interstitially incorporated Y in amorphous Ta75Si25, largest interstitial voids as initial sites, relaxed, arithmetic mean over sites by RPBE on r2SCAN geometries (remark: not checked against measurements; a learned potential made the glass) -> E_sol vs. bulk Y 2.82 eV
a-SiOₓ, x = 1.75, with a single Ga interstitial, q = +1, midgap Fermi level, mean over the most stable site in each supercell by r2SCAN+rVV10 on r2SCAN geometries (remark: not checked against measurements; the glass is a bond-switching model) -> E_sol vs. bulk Ga 1.65 eV, solution energy relative to a free Ga atom -1.38 eV